Calculated properties

Q: What does DFT-HSE06 give for Hg6Se4TeS in Cm?
A: The energy relative to the composition-weighted average of Hg3Se2Te and Hg3Se2S in their P3m1 forms is 1.166 meV per atom.